tetragonal Au3 Mn1 Ti4 [P4/mmm, #123]
functional: MS0
magnetic moment: 0.2 μB per atom

LaNiO2 [P4/mmm], at 15 GPa
functional: vdW-DF-cx
magnetic moment: 0.0 μB per atom

rhombohedral F6 Pb1 Rh1 [R3̄, #148], at the lattice parameters of SnRhF₆
functional: GGA-PBEsol
magnetic moment: 0.1 μB per atom

orthorhombic Mn2 N1 [Pnnm, #58], -1% (001) biaxial strain
functional: WC
magnetic moment: 1.4 μB per atom

Co7Ni2 [P-31m]
functional: r2SCAN+rVV10
magnetic moment: 1.6 μB per atom

monoclinic Bi1 Cr1 I6 [C2, #5]
functional: HSE06 hybrid DFT
magnetic moment: 0.4 μB per atom

CaCu2VS4 [I-42m], at 3 GPa
functional: GGA-PBEsol
magnetic moment: 0.1 μB per atom

LaCo6As2 [P4/mmm]
functional: GGA-PBEsol
magnetic moment: 0.9 μB per atom